We ran DFT-r2SCAN on Cr2 Na1 O8 Pa1 [I4̄m2] and found that its energy offset ΔE to the next same-spin valence band is 0.00 eV.
We ran r2SCAN+U on Cr1 O6 U1 Y1 [P3̄1c] and found that its energy offset ΔE to the next same-spin valence band is 0.00 eV.
We ran r2SCAN+rVV10 on BaCuPuTe3 [Cmcm] and found that its energy offset ΔE to the next same-spin valence band is 0.34 eV.
When CdCoSnO4 [Imma] is calculated with r2SCAN+U, the energy offset ΔE to the next same-spin valence band is 0.00 eV.
When Cl6 Mg1 Rb1 U1 [P3̄1c] is calculated with r2SCAN+U, the energy offset ΔE to the next same-spin valence band is 0.00 eV.
When double perovskite Ca₂InOsO₆ is calculated with DFT-r2SCAN, the energy offset ΔE to the next same-spin valence band is 0.13 eV.
We ran r2SCAN+U+rVV10 on Cl5 Tl2 V1 [P4/mmm] and found that its energy offset ΔE to the next same-spin valence band is 0.00 eV.
We ran DFT-r2SCAN on Fe1 Na3 O8 Tl3 [C2/m] and found that its energy offset ΔE to the next same-spin valence band is 0.42 eV.
We ran r2SCAN+U on NiMn5O4(BO3)2 [Pmc21] and found that its energy offset ΔE to the next same-spin valence band is 0.23 eV.
When Br10 La6 Tc1 [P1̄] is calculated with r2SCAN+rVV10, the energy offset ΔE to the next same-spin valence band is 0.01 eV.
When RbBa2CeBr8 [P2/m] is calculated with r2SCAN+U, the energy offset ΔE to the next same-spin valence band is 0.93 eV and the energy spacing ΔE between the α- and β-spin valence-band tops is 0.93 eV.
When Cr1 K1 P2 S5 Se2 [C2] is calculated with r2SCAN+rVV10, the energy offset ΔE to the next same-spin valence band is 0.07 eV.